First-principles data

- rhombohedral Ta2RuNiSi2 (R3m, No. 160), (11-20) slab, 10.2-Å-thick slab: GGA-PBEsol surface energy σ 2.63 J/m2
- rhombohedral RuIr2Co2 (R-3m, No. 166), (0001) slab, 10.5-Å-thick slab: r2SCAN+rVV10 D(E) averaged from about 0.2 eV below to about 0.2 eV above EF 1.127 states/eV per atom, spin polarization near EF -9.94 %, largest single-site spin moment (m_max) 2.223 μB
- orthorhombic NbW2Mo4 (Fmmm, No. 69), (100) slab, 7.9-Å-thick slab: HSE06 hybrid DFT D(E) averaged from about 0.2 eV below to about 0.2 eV above EF 0.713 states/eV per atom
- FeCo2Pt, (100) slab, approximately 7 Å thick, with Ru on the outermost Fe sites: HSE06 hybrid DFT D(E) averaged from about 0.2 eV below to about 0.2 eV above EF 0.313 states/eV per atom, spin polarization near EF -34.30 %, largest single-site spin moment (m_max) 3.416 μB